Calculated properties

Within HSE06 on r2SCAN geometries, an O atom (bonded to 2 In and 2 Ga; 3.38 Å from the defect) at an O vacancy (charge 0; the missing O was bonded to 1 In and 3 Ga; nearest metals In at 1.8 Å, Ga at 1.9 Å, Ga at 2.3 Å, Ga at 2.3 Å and Ga at 3.2 Å) in amorphous In-Ga oxide (In:Ga = 1:2) (remark: such values missed their lab check; a learned potential made the glass) is found to have a NQCC C_Q for ¹⁷O of 3.85 MHz. Within RPBE//r2SCAN+rVV10, the reaction O-H* + GaEt3 → O-GaEt2* + C2H6 (first ligand exchange) on α-cristobalite SiO2(101) with 4.9 single silanols per nm² (1.63 nm² cell) (remark: not checked against measurements) is found to have a reactant adsorption energy (negative if bound) of 0.28 eV, a reaction energy with both reactants and products at infinite separation of -0.99 eV, a reaction energy for the lowest-energy site found, between separated reactants and separated products of -0.97 eV, an energy of reaction from isolated reactants to adsorbed products, before any product desorbs of -0.73 eV and a ΔE$_{des}$ of the gaseous product of -0.26 eV. a rearranged form of bare monoclinic HfO2(001), after replacing 5.7 O per nm² by 2 Cl each (1.05 nm² cell) was studied in r2SCAN+rVV10 (remark: a rebuilt layer, which a real surface needn't reach), where its HOMO level of the slab's upper half relative to vacuum equals -8.38 eV and its E$_{LUMO}$ − E$_{vac}$ for the upper half of the slab equals -3.76 eV. Within ωB97M-V//ωB97X-D3(BJ), gaseous HfCpMe (name: (cyclopentadienyl)(methyl)hafnium) (remark: not checked against measurements; spin-contaminated) is found to have a vertical ionization energy of 6.44 eV, an adiabatic ionization potential of 6.09 eV, a vertical first electron affinity of 0.31 eV, an AEA of 0.34 eV and a vertical electron detachment energy of the anion of 0.36 eV.